Simulation summary

bare tungsten(110), reaction [C4H9S]* + WF6 → F* + [C4H9S]WF5* at a full inhibitor layer of butanethiol (bound by BuSH → C4H9S* + ½ H2; 6.1 per nm²), less one molecule per cell,, 1.48 nm² cell | optB88-vdW//r²SCAN+rVV10 (remark: not checked against measurements; the reference layer relaxed to a lower form) | reaction energy to the adsorbed products, relative to the separated reactants: -1.39 eV | reaction energy from the separated reactants to the separated products: 2.48 eV